Calculated properties

rutile tin dioxide, magnesium-on-tin substitution, charge +1, spin 3/2, about Cs symmetry, nucleus: Sn with 6 O at 2.02 to 2.20 Å, 2.2 Å from the atom with the most spin, mean of 2 alike by DFT-HSE06 (remark: a lower, rearranged state exists; the ground state is unsure; the isotropic part lacks core polarization) → Fermi contact term of the ¹¹⁹Sn hyperfine interaction 42.2 MHz, anisotropic part (A∥ − a)/2 of the ¹¹⁹Sn hyperfine interaction 1.89 MHz